Crystal, System, Functional, E_mix (reference: Bi2Te2Se and Sb2Te2Se sheets of the same type) [meV atom⁻¹]
Bi3SbTe4Se2, sheet, DFT (PBE), 4.248